an isolated pair of neutral Mn and Ni atoms, lowest electronic state found, relative to the separate atoms by scalar-relativistic r2SCAN (remark: not checked against measurements) → E$_{int}$ at R = 1.2 Å 23.14 eV, E$_{int}$ at R = 1.3 Å 13.50 eV, E$_{int}$ at R = 1.4 Å 7.402 eV, E$_{int}$ at R = 1.5 Å 3.638 eV, E$_{int}$ at R = 1.6 Å 1.310 eV, E$_{int}$ at R = 1.8 Å -0.917 eV
polar orthorhombic (Pca21) ZrO2 with Gd on 3.12% of the cation sites and F on 1.56% of the anion sites, stress-free, one quasi-random Zr31GdO63F cell, single domain, axis 1 the long one and 3 along the polarization as counted from fluorite by r²SCAN (remark: not checked against measurements) → piezoelectric stress coefficient e$_{33}$ -1.47 C m⁻², piezoelectric stress coefficient e$_{31}$ -1.91 C m⁻², piezoelectric stress coefficient e$_{32}$ -1.87 C m⁻², piezoelectric stress coefficient e$_{15}$ -0.30 C m⁻², piezoelectric stress coefficient e$_{24}$ 0.73 C m⁻²
rutile tin dioxide in P4$_{2}$/mnm, Li$_{Sn}$ defect by DD-RSH-CAM (remark: the host's gap may be too wide) → E(1-/2-) - E$_{VBM}$ 2.79 eV, E$_{CBM}$ - E(1-/2-) 1.35 eV, E(2-/3-) - E$_{VBM}$ 3.22 eV, E$_{CBM}$ - E(2-/3-) 0.93 eV
the reaction CH3CH2CH2* → CH3CH2CH* + H* on Si-terminated NiSi2(111) by harmonic transition-state theory on optB88-vdW//rev-vdW-DF2 (remark: the same calculation in rev-vdW-DF2 missed its lab check on barriers) → base-10 logarithm of the forward reaction rate constant in s⁻¹ at 200 °C -5.4, base-10 logarithm of the forward reaction rate constant in s⁻¹ at 300 °C -2.3, base-10 logarithm of the forward reaction rate constant in s⁻¹ at 400 °C -0.1, lg(k$_{rev}$/s⁻¹) at 300 °C, site-normalised, unit coverages 6.0